DFT results

[r²SCAN + T-matrix and Boltzmann transport] 3C-SiC [F-43m], As on C's site, charge +1, no free-carrier scattering, 1e20 defects/cm³ (remark: this method missed its lab check on dopants that give free carriers; the defect's scattering is probably a little low; may not be converged in the phonon mesh): lattice thermal conductivity at 200 K = 321 W/(m K), lattice thermal conductivity at 400 K = 177 W/(m K), lattice thermal conductivity at 600 K = 126 W/(m K)
[PBEsol (partly with r²SCAN force constants) + T-matrix and Boltzmann transport] GaN (gallium mononitride), mercury on the gallium site (HgGa), defect charge -1, conc. 1E20 cm-3, w/o free-carrier scattering, directional avg. (remark: the same calculation in r2SCAN missed its lab check on dopants that give free carriers; the defect's scattering is probably a little low; from a small supercell, whose images affect the defect strongly): lattice thermal conductivity at 200 K = 117 W/(m K), lattice thermal conductivity at 400 K = 72.8 W/(m K), lattice thermal conductivity at 600 K = 54.0 W/(m K)